Calculated properties

MnRh2Se4 (C2/m) | DFT (PBEsol) | E_form -0.41 eV per atom
Li12As2BiP (Imm2) | PBEsol+D3(BJ) (remark: doubtful: the gap is so narrow that the bands may be inverted) | hole conductivity effective mass (directional harmonic mean) 0.378 mₑ